Relaxed structures from a DFT study of these cases:
- an O vacancy with added 2 F near the interface of amorphous HfO2 on monolayer MoS2
- an O vacancy near the interface of amorphous HfO2 on monolayer MoS2

They can include metastable forms and reference structures, such as a clean host or a free molecule. Learned potentials proposed many of the starting structures, and made any amorphous part.

A periodic cell (F2H8Hf46Mo16O95S32), relaxed in r2SCAN+rVV10:
199
Lattice="12.6898 0 0 0 10.9897 0 0 0 19.6023" pbc="T T T"
S 10.891 6.9 1.448
S 1.375 1.412 1.492
S 4.525 1.426 1.492
S 7.691 1.418 1.454
S 10.9 1.424 1.488
S 2.949 4.163 1.524
S 6.107 4.164 1.488
S 9.304 4.151 1.477
S 12.489 4.154 1.478
S 1.382 6.91 1.481
S 4.517 6.921 1.525
S 7.693 6.908 1.472
S 2.969 9.66 1.484
S 6.115 9.663 1.51
S 9.306 9.68 1.472
S 12.495 9.67 1.455
Mo 2.955 0.495 3.049
Mo 6.119 0.505 3.042
Mo 9.284 0.511 3.014
Mo 12.475 0.491 3.044
Mo 7.706 3.247 3.022
Mo 10.89 3.256 3.04
Mo 6.123 5.996 3.049
Mo 9.293 5.998 3.012
Mo 12.476 5.996 3.024
Mo 1.374 8.741 3.031
Mo 7.71 8.741 3.029
Mo 10.906 8.739 2.998
Mo 1.367 3.239 3.065
Mo 4.539 3.248 3.065
Mo 2.95 5.996 3.071
Mo 4.539 8.746 3.067
S 9.316 9.644 4.541
S 1.367 1.387 4.59
S 4.538 1.411 4.616
S 7.702 1.417 4.577
S 10.843 1.411 4.58
S 2.956 4.162 4.634
S 6.141 4.164 4.604
S 9.292 4.178 4.58
S 12.466 4.186 4.594
S 1.358 6.915 4.604
S 4.548 6.91 4.625
S 7.722 6.916 4.586
S 10.874 6.912 4.555
S 12.477 9.641 4.571
S 2.945 9.652 4.612
S 6.141 9.662 4.613
F 12.449 2.211 6.72
H 9.191 10.158 6.71
H 8.593 3.322 6.872
H 11.429 7.535 6.857
F 2.363 2.185 7.23
O 11.737 10.805 7.244
O 12.287 7.715 7.265
O 9.066 10.85 7.371
Hf 10.547 1.362 7.55
O 8.512 2.558 7.463
H 6.186 5.433 7.452
O 6.661 6.278 7.547
O 1.442 4.739 7.645
O 3.443 6.657 7.711
O 5.225 3.94 7.859
O 4.205 9.924 7.852
O 1.836 9.993 7.976
O 11.042 5.505 8.246
O 5.067 1.172 8.269
Hf 3.463 4.734 8.329
Hf 3.024 0.655 8.428
O 7.491 9.035 8.448
Hf 12.571 9.487 8.358
Hf 0.579 3.024 8.451
O 11.111 3.026 8.485
Hf 6.578 2.626 8.597
Hf 0.149 6.079 8.618
Hf 3.19 8.335 8.64
Hf 5.913 10.267 8.841
O 1.242 7.774 9.117
Hf 7.2 7.112 9.201
O 7.419 0.693 9.271
O 0.958 1.276 9.289
O 9.058 6.472 9.401
O 10.661 8.877 9.353
Hf 9.039 10.095 9.402
O 10.353 0.726 9.465
O 7.734 4.215 9.507
Hf 9.861 4.456 9.506
O 5.236 8.123 9.523
O 2.8 3.194 9.58
O 0.332 4.394 9.895
O 3.641 5.512 10.205
O 0.285 9.913 10.32
O 3.076 0.231 10.364
O 5.948 2.586 10.508
O 12.283 6.688 10.551
O 3.047 8.345 10.764
O 8.394 8.538 10.83
O 5.657 10.601 10.766
O 6.465 6.15 10.938
Hf 10.205 7.416 10.879
O 11.086 3.225 10.972
Hf 1.086 0.61 11.21
O 8.494 2.55 11.191
Hf 4.613 6.981 11.24
Hf 0.825 8.207 11.21
O 10.284 5.433 11.276
O 8.792 10.894 11.341
Hf 7.033 1.066 11.449
Hf 10.251 1.536 11.387
Hf 3.024 3.924 11.515
Hf 6.944 4.14 11.502
Hf 12.192 4.762 11.789
Hf 3.977 10.167 11.892
O 1.546 5.231 12.04
O 11.58 8.386 12.148
O 1.805 2.289 12.153
O 12.023 0.761 12.277
O 4.95 4.221 12.3
O 1.92 10.165 12.421
O 5.227 8.585 12.465
Hf 8.236 9.292 12.761
O 8.245 4.657 13.028
O 9.26 7.388 12.971
O 1.477 7.825 13.032
O 4.452 0.584 13.113
O 6.797 2.419 13.105
O 3.749 6.543 13.063
O 7.053 10.839 13.171
O 9.787 1.619 13.386
O 12.319 3.567 13.48
O 12.144 6.127 13.602
O 9.906 9.828 13.583
O 2.871 3.956 13.749
Hf 1.858 6.039 13.985
O 6.049 5.943 14.139
Hf 11.021 7.939 14.057
Hf 11.179 0.327 14.195
Hf 1.334 2.581 14.192
Hf 8.535 2.984 14.292
Hf 5.013 7.698 14.315
Hf 4.729 4.401 14.444
Hf 8.067 6.271 14.385
O 7.177 8.305 14.396
Hf 1.583 9.411 14.394
Hf 5.885 0.866 14.471
O 12.24 9.543 14.599
O 1.695 0.499 14.671
O 3.56 9.093 14.795
O 10.003 6.151 15.135
O 4.792 2.459 15.189
Hf 11.582 4.758 15.192
O 0.983 4.572 15.349
O 12.454 1.725 15.403
O 3.534 5.864 15.415
O 1.4 7.492 15.379
O 10.183 3.263 15.501
O 7.787 4.505 15.496
O 7.527 1.752 15.561
O 5.708 10.294 15.704
O 10.189 0.519 15.874
O 9.908 8.697 15.903
O 2.258 2.553 16.144
O 5.252 7.781 16.339
O 12.003 6.546 16.391
O 7.855 6.904 16.467
O 5.308 4.488 16.604
Hf 7.098 8.869 16.575
O 1.646 9.644 16.636
Hf 1.27 0.687 16.738
Hf 3.913 9.496 16.827
Hf 11.226 2.074 17.079
Hf 4.235 2.421 17.134
Hf 10.183 7.091 17.107
O 11.851 4.079 17.179
Hf 0.836 7.707 17.241
O 8.08 10.498 17.203
O 3.343 0.496 17.318
Hf 1.238 3.966 17.317
Hf 7.212 5.051 17.324
Hf 3.832 5.986 17.415
Hf 10.259 10.16 17.402
O 12.079 0.095 17.461
Hf 7.752 1.526 17.53
O 1.649 5.912 17.842
O 3.088 7.9 17.788
O 11.615 8.435 17.944
O 5.808 1.553 17.96
O 0.547 2.195 18.044
O 3.269 3.996 18.044
O 7.843 3.419 18.142
O 5.661 9.369 18.143
O 9.748 1.254 18.239
O 9.185 5.634 18.218
O 8.952 8.462 18.263
O 5.686 6.11 18.496
H 9.56 4.839 18.614
H 5.869 10.22 18.556
H 5.841 6.957 18.933
H 8.802 8.242 19.188

A periodic cell (F2H8Hf46Mo16O95S32), relaxed in r2SCAN+rVV10:
199
Lattice="12.6898 0 0 0 10.9897 0 0 0 19.6023" pbc="T T T"
S 1.316 1.851 1.442
S 1.304 7.332 1.419
S 10.812 7.3 1.432
S 2.913 10.1 1.428
S 9.235 10.106 1.426
S 12.425 10.1 1.397
S 7.644 1.848 1.476
S 4.484 1.854 1.463
S 10.823 1.863 1.479
S 2.909 4.6 1.459
S 6.08 4.564 1.497
S 9.239 4.554 1.517
S 12.391 4.575 1.455
S 7.641 7.309 1.462
S 4.488 7.351 1.463
S 6.066 10.113 1.474
Mo 10.843 9.159 2.948
Mo 2.894 0.934 3.006
Mo 6.063 0.932 3.035
Mo 9.235 0.925 3.013
Mo 12.416 0.921 2.995
Mo 1.308 3.689 2.999
Mo 4.478 3.675 3.033
Mo 2.897 6.438 2.997
Mo 6.06 6.416 3.027
Mo 9.233 6.411 3.025
Mo 12.414 6.418 2.994
Mo 1.315 9.171 2.963
Mo 4.482 9.178 3.009
Mo 7.648 9.159 2.99
Mo 7.651 3.662 3.061
Mo 10.832 3.668 3.065
S 1.296 1.863 4.526
S 1.311 7.353 4.544
S 10.828 7.352 4.534
S 9.258 10.044 4.494
S 12.428 10.059 4.506
S 4.467 1.837 4.585
S 7.651 1.821 4.605
S 10.821 1.795 4.601
S 2.888 4.625 4.557
S 6.052 4.597 4.6
S 9.24 4.596 4.618
S 12.432 4.609 4.583
S 7.646 7.346 4.574
S 4.473 7.351 4.572
S 2.882 10.084 4.552
S 6.072 10.074 4.578
H 9.057 10.057 6.695
F 3.017 3.007 6.937
F 1.906 1.002 7.003
H 11.271 7.269 6.979
H 9.072 3.259 7.221
O 12.161 2.472 7.418
H 6.423 5.277 7.431
O 12.139 7.325 7.399
O 11.961 10.528 7.351
O 9.224 10.685 7.405
O 3.675 6.478 7.485
Hf 10.815 1.083 7.632
O 6.791 6.172 7.551
O 1.528 4.722 7.675
O 5.474 3.768 7.763
O 4.314 9.549 7.899
O 8.996 2.647 7.973
Hf 3.683 4.594 8.11
O 1.94 9.489 8.064
O 5.128 0.897 8.249
Hf 1.229 2.732 8.242
Hf 3.116 0.188 8.378
O 10.99 4.789 8.403
O 7.579 8.84 8.491
Hf 12.663 9.09 8.453
Hf 0.057 5.654 8.609
Hf 6.605 2.427 8.675
Hf 3.28 7.928 8.706
Hf 5.991 10.04 8.888
O 1.297 7.291 9.128
O 7.489 0.516 9.264
Hf 7.21 6.911 9.284
O 1.154 1.045 9.352
O 10.709 8.68 9.433
Hf 9.123 9.915 9.43
O 10.509 0.563 9.499
O 3.06 3.008 9.454
O 9.109 6.26 9.476
O 7.471 4.22 9.583
O 5.296 7.858 9.617
Hf 9.587 4.23 9.671
O 0.713 4.015 9.984
O 3.626 5.457 10.026
O 3.173 10.895 10.333
O 0.45 9.526 10.389
O 5.926 2.378 10.531
O 12.155 6.36 10.484
O 11.126 3.038 10.616
O 5.801 10.396 10.816
O 3.066 8.058 10.862
O 8.442 8.398 10.862
O 8.551 2.491 11.047
Hf 10.198 7.186 10.983
O 6.543 6.069 11.111
Hf 1.155 0.347 11.212
Hf 0.884 7.727 11.219
Hf 2.763 3.868 11.28
O 8.871 10.789 11.332
Hf 10.309 1.42 11.368
O 10.239 5.17 11.447
Hf 4.613 6.654 11.37
Hf 7.089 0.919 11.454
Hf 6.806 4.019 11.559
Hf 12.181 4.514 11.661
O 1.482 5.396 11.943
Hf 4.039 9.932 11.883
O 1.785 2.149 12.07
O 4.797 4.311 12.145
O 12.049 0.607 12.235
O 11.635 8.107 12.153
O 5.286 8.38 12.466
O 2.085 10.102 12.524
Hf 8.256 9.165 12.776
O 6.794 2.324 13.047
O 8.165 4.542 13.045
O 9.271 7.257 13.006
O 4.547 0.4 13.062
O 1.479 7.761 13.087
O 7.16 10.768 13.222
O 9.803 1.555 13.339
O 3.738 6.437 13.252
O 12.314 3.438 13.377
O 9.957 9.692 13.538
O 2.748 3.907 13.604
O 12.19 6.012 13.675
Hf 1.767 5.939 14.016
Hf 1.332 2.46 14.136
Hf 11.06 7.811 14.081
Hf 11.185 0.215 14.178
O 6.012 5.824 14.203
Hf 8.523 2.891 14.292
Hf 4.589 4.366 14.408
Hf 8.055 6.153 14.405
Hf 5.059 7.649 14.35
O 7.205 8.195 14.414
Hf 1.609 9.322 14.414
Hf 5.873 0.758 14.46
O 12.254 9.448 14.593
O 1.707 0.412 14.678
O 3.574 8.985 14.84
O 4.766 2.4 15.099
Hf 11.558 4.655 15.194
O 9.997 6.056 15.15
O 0.925 4.421 15.328
O 12.444 1.633 15.354
O 1.399 7.396 15.421
O 7.514 1.668 15.542
O 10.178 3.149 15.472
O 7.822 4.408 15.528
O 3.375 5.594 15.528
O 5.72 10.169 15.69
O 10.175 0.412 15.839
O 9.907 8.604 15.908
O 2.269 2.474 16.102
O 11.994 6.438 16.418
O 5.251 7.669 16.37
O 7.849 6.811 16.49
O 5.288 4.37 16.618
Hf 7.104 8.776 16.605
Hf 1.29 0.597 16.723
O 1.656 9.552 16.666
Hf 3.911 9.383 16.861
Hf 11.229 1.967 17.048
Hf 4.241 2.354 17.084
Hf 10.178 7.004 17.122
O 11.83 3.969 17.175
O 8.077 10.415 17.205
O 3.358 0.408 17.287
Hf 1.228 3.863 17.295
Hf 7.188 4.957 17.335
Hf 0.835 7.606 17.279
O 12.079 0.003 17.419
Hf 10.261 10.071 17.395
Hf 7.75 1.445 17.509
Hf 3.795 5.845 17.47
O 3.074 7.782 17.812
O 5.805 1.46 17.905
O 1.617 5.793 17.889
O 11.62 8.353 17.949
O 0.548 2.093 18.009
O 3.244 3.855 18.075
O 9.753 1.165 18.212
O 7.829 3.331 18.155
O 9.176 5.545 18.216
O 5.672 9.259 18.167
O 8.969 8.396 18.285
O 5.658 6.017 18.518
H 9.555 4.749 18.605
H 5.88 10.096 18.609
H 5.801 6.88 18.931
H 8.798 8.167 19.205

A periodic cell (F2H8Hf46Mo16O95S32), relaxed in r2SCAN+rVV10:
199
Lattice="12.6898 0 0 0 10.9897 0 0 0 19.6023" pbc="T T T"
S 1.177 1.443 1.434
S 4.345 1.454 1.427
S 7.523 1.457 1.43
S 2.756 4.187 1.448
S 5.94 4.186 1.441
S 12.275 4.183 1.435
S 1.18 6.93 1.406
S 4.342 6.939 1.442
S 7.528 6.935 1.436
S 10.697 6.924 1.418
S 2.781 9.7 1.401
S 9.114 9.722 1.438
S 12.294 9.707 1.393
S 10.706 1.464 1.47
S 9.122 4.182 1.47
S 5.939 9.703 1.452
Mo 1.19 8.766 2.943
Mo 2.763 0.53 2.986
Mo 5.936 0.54 2.992
Mo 9.101 0.541 2.994
Mo 12.291 0.521 2.995
Mo 1.171 3.278 2.994
Mo 4.351 3.279 2.994
Mo 7.522 3.28 3.004
Mo 10.705 3.288 3.031
Mo 2.762 6.023 2.986
Mo 5.937 6.024 2.992
Mo 9.111 6.028 2.997
Mo 12.29 6.023 2.978
Mo 4.352 8.772 2.98
Mo 7.519 8.771 2.98
Mo 10.719 8.769 2.95
S 4.349 1.449 4.538
S 1.166 1.453 4.532
S 1.189 6.949 4.529
S 4.348 6.943 4.548
S 7.52 6.951 4.545
S 10.706 6.953 4.528
S 2.761 9.663 4.513
S 9.124 9.66 4.492
S 12.311 9.656 4.503
S 7.511 1.448 4.562
S 10.681 1.423 4.559
S 2.765 4.2 4.556
S 5.931 4.199 4.556
S 9.104 4.207 4.573
S 12.298 4.214 4.565
S 5.936 9.688 4.552
F 2.597 0.475 6.442
H 8.778 9.881 6.723
H 11.505 7.383 6.828
H 8.889 3.372 7.089
O 11.734 2.536 7.226
O 11.859 10.642 7.175
O 9.046 10.585 7.321
Hf 10.534 1.042 7.393
F 3.068 2.65 7.352
O 12.289 7.502 7.378
H 6.219 5.444 7.464
O 6.723 6.28 7.543
O 1.344 4.495 7.776
O 3.302 6.475 7.806
O 8.805 2.775 7.853
O 5.357 3.964 7.911
O 4.295 9.836 7.93
O 1.901 9.791 8.139
O 5.244 1.122 8.231
Hf 3.144 0.714 8.275
Hf 3.47 4.477 8.382
Hf 12.68 9.357 8.39
O 11.325 4.854 8.544
O 7.56 8.891 8.547
Hf 6.623 2.626 8.629
Hf 0.188 3.061 8.72
Hf 0.293 5.969 8.695
Hf 3.241 8.231 8.685
Hf 6.001 10.193 8.854
O 1.13 1.366 9.173
O 1.264 7.672 9.249
O 7.55 0.622 9.269
O 10.45 0.67 9.341
Hf 7.232 6.926 9.285
O 9.222 6.378 9.406
O 10.738 8.775 9.426
Hf 9.121 9.96 9.423
O 7.546 4.472 9.593
O 5.302 7.987 9.559
Hf 9.663 4.354 9.666
O 3.26 3.04 9.819
O 0.826 4.424 10.156
O 3.141 0.166 10.311
O 3.656 5.506 10.273
O 0.323 9.912 10.333
O 11.431 3.034 10.397
O 6.095 2.534 10.526
O 12.277 6.606 10.609
O 3.097 8.337 10.806
O 5.772 10.596 10.775
O 8.766 2.701 10.932
O 8.5 8.482 10.885
Hf 10.281 7.295 10.971
Hf 1.244 0.612 11.107
O 6.515 6.203 11.146
Hf 10.414 1.502 11.266
Hf 4.619 6.95 11.298
Hf 0.848 8.203 11.269
O 8.982 10.898 11.312
Hf 7.194 1.018 11.376
O 10.337 5.224 11.374
Hf 3.036 3.956 11.558
Hf 6.9 4.154 11.589
Hf 12.332 4.74 11.802
Hf 4.024 10.172 11.846
O 12.11 0.767 12.204
O 1.801 2.294 12.16
O 1.578 5.338 12.213
O 11.63 8.367 12.171
O 4.993 4.2 12.371
O 1.979 10.194 12.425
O 5.258 8.608 12.483
Hf 8.324 9.262 12.786
O 6.977 2.377 12.995
O 8.266 4.656 13.047
O 9.358 7.349 13.009
O 4.494 0.574 13.106
O 1.542 7.859 13.08
O 7.144 10.825 13.111
O 9.868 1.685 13.246
O 3.828 6.538 13.187
O 12.321 3.536 13.442
O 12.173 6.132 13.64
O 9.977 9.835 13.589
O 2.916 3.937 13.791
Hf 11.238 0.367 14.132
Hf 1.912 6.076 14.08
Hf 11.107 7.946 14.107
Hf 1.392 2.572 14.188
O 6.092 5.966 14.24
Hf 8.61 2.978 14.285
Hf 5.109 7.768 14.331
Hf 5.945 0.849 14.413
Hf 8.123 6.259 14.415
O 7.275 8.303 14.4
Hf 1.644 9.449 14.408
Hf 4.745 4.444 14.516
O 12.303 9.601 14.574
O 1.794 0.518 14.69
O 3.593 9.063 14.847
O 4.898 2.466 15.177
Hf 11.62 4.756 15.201
O 10.05 6.138 15.184
O 1.001 4.551 15.344
O 12.519 1.717 15.383
O 1.378 7.54 15.42
O 7.591 1.742 15.515
O 10.247 3.233 15.48
O 7.853 4.488 15.512
O 3.511 5.808 15.535
O 5.777 10.264 15.623
O 10.255 0.523 15.82
O 10.004 8.678 15.892
O 2.331 2.563 16.15
O 5.311 7.8 16.37
O 12.051 6.517 16.454
O 7.911 6.906 16.487
O 5.355 4.474 16.645
Hf 7.146 8.873 16.591
Hf 1.34 0.693 16.747
O 1.695 9.656 16.677
Hf 3.952 9.481 16.853
Hf 11.288 2.062 17.06
Hf 4.303 2.414 17.124
Hf 10.234 7.082 17.137
O 8.148 10.506 17.146
O 11.896 4.057 17.179
O 3.408 0.497 17.318
Hf 1.292 3.962 17.317
Hf 7.267 5.045 17.336
Hf 0.879 7.711 17.296
O 12.13 0.101 17.447
Hf 10.321 10.166 17.36
Hf 7.811 1.526 17.489
Hf 3.869 5.963 17.496
O 3.128 7.894 17.823
O 5.874 1.512 17.931
O 1.692 5.898 17.883
O 0.605 2.193 18.038
O 11.663 8.445 17.96
O 7.885 3.404 18.142
O 3.32 3.967 18.074
O 5.717 9.468 18.118
O 9.796 1.244 18.198
O 9.232 5.621 18.233
O 8.999 8.485 18.245
O 5.755 6.101 18.512
H 5.893 10.361 18.457
H 9.608 4.832 18.64
H 5.934 6.906 19.013
H 8.859 8.338 19.186

A periodic cell (F2H8Hf46Mo16O95S32, charge +1, net moment 1 μB), relaxed in r2SCAN+rVV10:
199
Lattice="12.6898 0 0 0 10.9897 0 0 0 19.6023" pbc="T T T"
S 1.522 1.669 1.445
S 12.603 4.403 1.45
S 11.02 7.133 1.43
S 3.123 9.911 1.441
S 9.448 9.93 1.435
S 12.641 9.917 1.411
S 4.685 1.678 1.488
S 7.837 1.672 1.474
S 11.029 1.675 1.469
S 3.121 4.424 1.497
S 6.268 4.402 1.503
S 9.437 4.385 1.495
S 1.522 7.146 1.452
S 7.833 7.137 1.474
S 4.679 7.163 1.509
S 6.279 9.93 1.487
Mo 3.092 0.749 3.017
Mo 12.623 0.745 3
Mo 6.265 0.756 3.046
Mo 9.436 0.753 3.005
Mo 1.508 3.508 3.002
Mo 7.851 3.492 3.045
Mo 11.03 3.493 3.039
Mo 3.097 6.248 3.045
Mo 9.435 6.238 3.011
Mo 12.613 6.239 2.998
Mo 1.523 8.987 2.982
Mo 4.697 8.992 3.021
Mo 7.861 8.988 3.003
Mo 11.053 8.987 2.955
Mo 4.687 3.494 3.057
Mo 6.263 6.239 3.05
S 1.495 1.694 4.523
S 11.024 7.171 4.523
S 3.107 9.885 4.533
S 9.476 9.881 4.504
S 12.634 9.889 4.519
S 11.017 1.637 4.578
S 4.664 1.653 4.602
S 7.86 1.656 4.594
S 3.088 4.414 4.598
S 6.273 4.413 4.611
S 9.446 4.42 4.594
S 12.618 4.422 4.571
S 1.498 7.169 4.567
S 4.684 7.17 4.604
S 7.864 7.168 4.579
S 6.287 9.899 4.587
F 2.135 0.286 6.476
H 9.007 10.035 6.717
H 11.192 7.375 7.027
H 9.028 3.332 7.205
O 11.84 10.554 7.285
F 2.709 2.428 7.384
O 12.071 2.478 7.423
H 6.246 5.363 7.431
O 12.084 7.43 7.391
O 9.098 10.73 7.376
O 6.682 6.226 7.541
Hf 10.699 1.114 7.604
O 3.577 6.477 7.618
O 1.478 4.687 7.668
O 5.269 3.782 7.797
O 8.942 2.707 7.945
O 4.234 9.637 7.865
Hf 3.02 0.333 8.229
O 5.075 0.975 8.231
O 1.851 9.517 8.156
Hf 3.526 4.607 8.286
O 10.916 4.892 8.361
Hf 0.956 2.857 8.531
O 7.494 8.896 8.494
Hf 12.586 9.194 8.454
Hf 12.679 5.755 8.6
Hf 6.512 2.489 8.682
Hf 3.204 8.039 8.72
Hf 5.901 10.116 8.874
O 1.095 0.989 9.209
O 1.24 7.329 9.162
O 7.421 0.591 9.261
Hf 7.136 6.957 9.275
O 10.623 8.745 9.433
Hf 9.03 9.971 9.433
O 10.441 0.615 9.481
O 9.037 6.332 9.463
O 7.406 4.283 9.562
Hf 9.529 4.3 9.648
O 5.24 7.963 9.627
O 2.861 3.14 9.68
O 0.449 4.171 9.957
O 3.651 5.474 10.166
O 3.11 10.977 10.289
O 0.351 9.609 10.412
O 5.861 2.445 10.54
O 12.079 6.452 10.488
O 11.042 3.1 10.629
O 5.74 10.47 10.807
O 3.002 8.158 10.851
O 8.363 8.457 10.873
O 8.486 2.557 11.048
Hf 10.123 7.258 10.982
O 6.47 6.119 11.117
Hf 1.142 0.407 11.176
Hf 0.799 7.824 11.22
O 8.81 10.848 11.334
Hf 10.253 1.467 11.369
O 10.155 5.241 11.434
Hf 4.581 6.833 11.367
Hf 7.032 0.977 11.456
Hf 2.881 3.934 11.513
Hf 6.789 4.066 11.576
Hf 12.093 4.601 11.717
Hf 3.974 10.058 11.858
O 1.431 5.355 11.995
O 1.727 2.206 12.107
O 12.006 0.67 12.221
O 11.561 8.171 12.166
O 4.829 4.224 12.308
O 5.206 8.497 12.513
O 2.011 10.176 12.516
Hf 8.192 9.216 12.791
O 9.206 7.312 13.023
O 4.48 0.51 13.056
O 6.78 2.353 13.063
O 8.12 4.594 13.071
O 1.431 7.804 13.08
O 3.691 6.47 13.21
O 7.085 10.806 13.217
O 9.753 1.608 13.34
O 12.234 3.478 13.411
O 9.894 9.75 13.552
O 2.726 3.932 13.716
O 12.118 6.052 13.664
Hf 1.726 5.993 14.033
Hf 10.995 7.864 14.091
Hf 11.131 0.27 14.172
Hf 1.264 2.496 14.164
O 5.96 5.889 14.247
Hf 8.473 2.933 14.312
Hf 7.996 6.207 14.426
Hf 4.982 7.693 14.374
O 7.139 8.249 14.436
Hf 1.548 9.375 14.415
Hf 5.821 0.804 14.465
Hf 4.584 4.398 14.49
O 12.197 9.501 14.595
O 1.656 0.455 14.704
O 3.5 9.023 14.873
O 4.728 2.425 15.161
Hf 11.503 4.698 15.208
O 9.937 6.095 15.167
O 0.872 4.48 15.349
O 12.392 1.672 15.385
O 1.322 7.45 15.419
O 10.123 3.189 15.501
O 7.754 4.448 15.547
O 3.356 5.713 15.531
O 7.459 1.708 15.56
O 5.652 10.222 15.7
O 10.132 0.455 15.85
O 9.856 8.646 15.918
O 2.206 2.511 16.138
O 11.933 6.485 16.427
O 5.194 7.726 16.401
O 7.793 6.858 16.512
O 5.23 4.419 16.645
Hf 7.039 8.827 16.611
O 1.589 9.594 16.683
Hf 1.223 0.637 16.752
Hf 3.843 9.43 16.884
Hf 11.17 2.013 17.069
Hf 4.175 2.374 17.125
Hf 10.116 7.043 17.131
O 11.773 4.015 17.196
O 8.022 10.46 17.218
O 3.287 0.449 17.339
Hf 1.167 3.906 17.317
Hf 0.77 7.653 17.281
Hf 7.14 4.999 17.355
Hf 10.204 10.113 17.4
O 12.018 0.047 17.457
Hf 7.694 1.488 17.524
Hf 3.74 5.9 17.485
O 3.016 7.832 17.847
O 1.563 5.843 17.898
O 5.752 1.491 17.951
O 0.487 2.14 18.048
O 11.559 8.391 17.969
O 3.188 3.905 18.093
O 9.692 1.209 18.234
O 7.771 3.371 18.186
O 5.605 9.351 18.183
O 9.121 5.589 18.251
O 8.906 8.437 18.293
O 5.614 6.053 18.544
H 5.806 10.228 18.547
H 9.509 4.776 18.596
H 5.766 6.938 18.9
H 8.742 8.195 19.21
